Compound	Space group	Case	Method	Result
ZrHf$_{4}$Se$_{10}$	C2/m	-	GW (G0W0 from r²SCAN)	theoretical bandgap energy 1.1 eV
RhMo$_{2}$Ti$_{2}$(1 1 0) surface	I4/mmm	thickness t = 8.8 Å	r²SCAN	specific surface energy 2.5 J/m^2
LiHTe	Pmc21	(110) surface, 3.7 Å film	GGA-PBEsol	VBM depth below vacuum 5.3 eV
WSSe	Pnma	isolated sheet, 3 monolayers	r²SCAN	EA 3.8 eV